Computed values

| compound | space group | method | result |
|---|---|---|---|
| IrRh$_2$Y$_4$ | R-3m | r2SCAN meta-GGA | plasma frequency 3.60 eV; rms Fermi velocity 4.67 ×10⁵ m/s; resistivity times mean free path 18.2 ×10⁻¹⁶ Ω m²; lowest plasma frequency 3.55 eV; highest plasma frequency 3.62 eV; resistivity times mean free path along best axis 18.0 ×10⁻¹⁶ Ω m² |
| InNi$_7$Sb$_2$ | I4/mmm | r2SCAN meta-GGA | plasma frequency 4.13 eV; rms Fermi velocity 4.39 ×10⁵ m/s; resistivity times mean free path 14.2 ×10⁻¹⁶ Ω m²; lowest plasma frequency 3.84 eV; highest plasma frequency 4.66 eV; resistivity times mean free path along best axis 11.5 ×10⁻¹⁶ Ω m² |
| Rh$_2$CoTe$_4$ | C2/m | r2SCAN meta-GGA | plasma frequency 2.35 eV; rms Fermi velocity 4.30 ×10⁵ m/s; resistivity times mean free path 40.0 ×10⁻¹⁶ Ω m²; lowest plasma frequency 1.62 eV; highest plasma frequency 3.08 eV; resistivity times mean free path along best axis 22.0 ×10⁻¹⁶ Ω m² |
| Ca8Ir2In | C2 | r2SCAN meta-GGA | plasma frequency 2.13 eV; rms Fermi velocity 3.01 ×10⁵ m/s; resistivity times mean free path 35.1 ×10⁻¹⁶ Ω m²; lowest plasma frequency 1.71 eV; highest plasma frequency 2.53 eV; resistivity times mean free path along best axis 27.1 ×10⁻¹⁶ Ω m² |
| TiTaMnRh | P4mm | r2SCAN meta-GGA | plasma frequency 4.35 eV; rms Fermi velocity 3.65 ×10⁵ m/s; resistivity times mean free path 10.3 ×10⁻¹⁶ Ω m²; lowest plasma frequency 4.04 eV; highest plasma frequency 4.50 eV; resistivity times mean free path along best axis 9.71 ×10⁻¹⁶ Ω m² |
| VPdNiSe$_4$ | Imma | r2SCAN meta-GGA | plasma frequency 2.46 eV; rms Fermi velocity 3.31 ×10⁵ m/s; resistivity times mean free path 29.7 ×10⁻¹⁶ Ω m²; lowest plasma frequency 2.30 eV; highest plasma frequency 2.66 eV; resistivity times mean free path along best axis 24.4 ×10⁻¹⁶ Ω m² |
| IrNiLa$_4$ | C2/m | r2SCAN meta-GGA | plasma frequency 3.31 eV; rms Fermi velocity 3.89 ×10⁵ m/s; resistivity times mean free path 18.4 ×10⁻¹⁶ Ω m²; lowest plasma frequency 2.68 eV; highest plasma frequency 3.68 eV; resistivity times mean free path along best axis 15.2 ×10⁻¹⁶ Ω m² |
| Ta5Ir4Pd | P4/mmm | r2SCAN meta-GGA | plasma frequency 6.38 eV; rms Fermi velocity 6.04 ×10⁵ m/s; resistivity times mean free path 7.66 ×10⁻¹⁶ Ω m²; lowest plasma frequency 4.97 eV; highest plasma frequency 6.97 eV; resistivity times mean free path along best axis 6.37 ×10⁻¹⁶ Ω m² |
| AgCu$_8$ | I4/mmm | r2SCAN meta-GGA | plasma frequency 8.37 eV; rms Fermi velocity 10.7 ×10⁵ m/s; resistivity times mean free path 7.79 ×10⁻¹⁶ Ω m²; lowest plasma frequency 8.30 eV; highest plasma frequency 8.49 eV; resistivity times mean free path along best axis 7.59 ×10⁻¹⁶ Ω m² |
| AgSrSi$_2$ | Cmcm | r2SCAN meta-GGA | plasma frequency 3.95 eV; rms Fermi velocity 7.26 ×10⁵ m/s; resistivity times mean free path 24.0 ×10⁻¹⁶ Ω m²; lowest plasma frequency 3.01 eV; highest plasma frequency 4.35 eV; resistivity times mean free path along best axis 19.5 ×10⁻¹⁶ Ω m² |
| Sc4Ru7Si6 | Im-3m | r2SCAN meta-GGA | plasma frequency 2.19 eV; rms Fermi velocity 2.28 ×10⁵ m/s; resistivity times mean free path 26.2 ×10⁻¹⁶ Ω m² |
| CrCu$_2$Rb$_2$Te$_4$ | C2/m | r2SCAN+rVV10 | plasma frequency 2.10 eV; rms Fermi velocity 4.15 ×10⁵ m/s; resistivity times mean free path 47.7 ×10⁻¹⁶ Ω m²; lowest plasma frequency 0.17 eV; highest plasma frequency 2.85 eV; resistivity times mean free path along best axis 28.1 ×10⁻¹⁶ Ω m² |
| Sn$_4$Ir$_3$NiCa$_2$ | P-4m2 | r2SCAN meta-GGA | plasma frequency 3.73 eV; rms Fermi velocity 4.48 ×10⁵ m/s; resistivity times mean free path 17.0 ×10⁻¹⁶ Ω m²; lowest plasma frequency 2.53 eV; highest plasma frequency 4.20 eV; resistivity times mean free path along best axis 13.6 ×10⁻¹⁶ Ω m² |
| Zn$_2$Au$_2$Ba$_3$ | Immm | r2SCAN meta-GGA | plasma frequency 3.17 eV; rms Fermi velocity 4.22 ×10⁵ m/s; resistivity times mean free path 23.0 ×10⁻¹⁶ Ω m²; lowest plasma frequency 2.68 eV; highest plasma frequency 3.70 eV; resistivity times mean free path along best axis 18.4 ×10⁻¹⁶ Ω m² |
| SnRh$_4$Y$_3$ | R-3m | r2SCAN meta-GGA | plasma frequency 3.52 eV; rms Fermi velocity 3.58 ×10⁵ m/s; resistivity times mean free path 16.1 ×10⁻¹⁶ Ω m²; lowest plasma frequency 3.46 eV; highest plasma frequency 3.63 eV; resistivity times mean free path along best axis 14.9 ×10⁻¹⁶ Ω m² |
| GaCo$_2$Fe$_8$ | C2/m | r2SCAN meta-GGA | plasma frequency 5.14 eV; rms Fermi velocity 5.23 ×10⁵ m/s; resistivity times mean free path 12.8 ×10⁻¹⁶ Ω m²; lowest plasma frequency 5.09 eV; highest plasma frequency 5.24 eV; resistivity times mean free path along best axis 11.8 ×10⁻¹⁶ Ω m² |
| ZnIrY | Pnma | r2SCAN meta-GGA | plasma frequency 3.87 eV; rms Fermi velocity 4.75 ×10⁵ m/s; resistivity times mean free path 17.5 ×10⁻¹⁶ Ω m²; lowest plasma frequency 3.29 eV; highest plasma frequency 4.53 eV; resistivity times mean free path along best axis 12.3 ×10⁻¹⁶ Ω m² |
| MoRh2Cu | I4/mmm | r2SCAN meta-GGA | plasma frequency 5.35 eV; rms Fermi velocity 5.39 ×10⁵ m/s; resistivity times mean free path 9.81 ×10⁻¹⁶ Ω m²; lowest plasma frequency 5.14 eV; highest plasma frequency 5.75 eV; resistivity times mean free path along best axis 7.75 ×10⁻¹⁶ Ω m² |
| Pd$_5$Sr$_2$As$_4$ | Fmmm | r2SCAN meta-GGA | plasma frequency 2.78 eV; rms Fermi velocity 3.98 ×10⁵ m/s; resistivity times mean free path 26.6 ×10⁻¹⁶ Ω m²; lowest plasma frequency 2.45 eV; highest plasma frequency 3.07 eV; resistivity times mean free path along best axis 22.3 ×10⁻¹⁶ Ω m² |
| Ga$_7$Co$_2$Sc$_3$ | P2/m | r2SCAN meta-GGA | plasma frequency 2.55 eV; rms Fermi velocity 3.04 ×10⁵ m/s; resistivity times mean free path 24.7 ×10⁻¹⁶ Ω m²; lowest plasma frequency 1.49 eV; highest plasma frequency 3.06 eV; resistivity times mean free path along best axis 17.3 ×10⁻¹⁶ Ω m² |
| Zn$_3$AuCa$_3$ | C2/m | r2SCAN meta-GGA | plasma frequency 3.60 eV; rms Fermi velocity 4.26 ×10⁵ m/s; resistivity times mean free path 17.9 ×10⁻¹⁶ Ω m²; lowest plasma frequency 2.52 eV; highest plasma frequency 4.38 eV; resistivity times mean free path along best axis 12.8 ×10⁻¹⁶ Ω m² |
| InZnY$_4$O | Cmcm | r2SCAN meta-GGA | plasma frequency 1.84 eV; rms Fermi velocity 2.67 ×10⁵ m/s; resistivity times mean free path 42.1 ×10⁻¹⁶ Ω m²; lowest plasma frequency 1.62 eV; highest plasma frequency 2.07 eV; resistivity times mean free path along best axis 35.7 ×10⁻¹⁶ Ω m² |
| ZnPd$_5$Mn$_2$ | Pbam | r2SCAN meta-GGA | plasma frequency 4.63 eV; rms Fermi velocity 7.16 ×10⁵ m/s; resistivity times mean free path 17.3 ×10⁻¹⁶ Ω m²; lowest plasma frequency 4.29 eV; highest plasma frequency 4.89 eV; resistivity times mean free path along best axis 15.5 ×10⁻¹⁶ Ω m² |
| Cu$_{12}$Ge$_3$Si | P4/mmm | r2SCAN meta-GGA | plasma frequency 7.84 eV; rms Fermi velocity 9.79 ×10⁵ m/s; resistivity times mean free path 8.11 ×10⁻¹⁶ Ω m²; lowest plasma frequency 7.75 eV; highest plasma frequency 7.89 eV; resistivity times mean free path along best axis 7.94 ×10⁻¹⁶ Ω m² |
| Rh$_6$Fe$_5$Mn | Cmmm | r2SCAN meta-GGA | plasma frequency 4.93 eV; rms Fermi velocity 4.63 ×10⁵ m/s; resistivity times mean free path 14.2 ×10⁻¹⁶ Ω m²; lowest plasma frequency 4.80 eV; highest plasma frequency 5.09 eV; resistivity times mean free path along best axis 12.2 ×10⁻¹⁶ Ω m² |
| Pd$_5$GeSi | P4/mmm | r2SCAN meta-GGA | plasma frequency 3.36 eV; rms Fermi velocity 6.67 ×10⁵ m/s; resistivity times mean free path 30.3 ×10⁻¹⁶ Ω m²; lowest plasma frequency 3.31 eV; highest plasma frequency 3.45 eV; resistivity times mean free path along best axis 27.7 ×10⁻¹⁶ Ω m² |
| CrMo$_2$Nb | F-43m | r2SCAN meta-GGA | plasma frequency 5.70 eV; rms Fermi velocity 6.62 ×10⁵ m/s; resistivity times mean free path 10.8 ×10⁻¹⁶ Ω m²; spin polarisation of current -59 % |
| Ga$_2$In$_2$Ag$_4$Mg$_3$ | P-3m1 | r2SCAN meta-GGA | plasma frequency 6.64 eV; rms Fermi velocity 10.2 ×10⁵ m/s; resistivity times mean free path 11.7 ×10⁻¹⁶ Ω m²; lowest plasma frequency 6.54 eV; highest plasma frequency 6.69 eV; resistivity times mean free path along best axis 11.6 ×10⁻¹⁶ Ω m² |
| Np$_3$MnK$_4$Te$_8$ | R-3m | r2SCAN+rVV10 | plasma frequency 1.22 eV; rms Fermi velocity 3.90 ×10⁵ m/s; resistivity times mean free path 131 ×10⁻¹⁶ Ω m²; lowest plasma frequency 0.08 eV; highest plasma frequency 1.49 eV; resistivity times mean free path along best axis 87.2 ×10⁻¹⁶ Ω m² |
| Al$_3$Fe$_5$ | Im-3m | r2SCAN meta-GGA | plasma frequency 5.03 eV; rms Fermi velocity 3.81 ×10⁵ m/s; resistivity times mean free path 9.58 ×10⁻¹⁶ Ω m²; spin polarisation of current 56 % |
| WV$_2$Nb | P4/mmm | r2SCAN meta-GGA | plasma frequency 6.10 eV; rms Fermi velocity 4.30 ×10⁵ m/s; resistivity times mean free path 6.12 ×10⁻¹⁶ Ω m²; lowest plasma frequency 4.93 eV; highest plasma frequency 6.60 eV; resistivity times mean free path along best axis 5.13 ×10⁻¹⁶ Ω m² |
| Ag$_2$NiLa$_8$ | C2/m | r2SCAN meta-GGA | plasma frequency 2.26 eV; rms Fermi velocity 2.67 ×10⁵ m/s; resistivity times mean free path 27.8 ×10⁻¹⁶ Ω m²; lowest plasma frequency 1.99 eV; highest plasma frequency 2.62 eV; resistivity times mean free path along best axis 22.3 ×10⁻¹⁶ Ω m² |